Computed values

[r²SCAN] LiLa4RhO8 (space group Cmmm): D_calc = 6.42 g/cm3, energy relative to the most stable decomposition products = 17 meV atom⁻¹, cohesive energy per atom = 6.27 eV atom⁻¹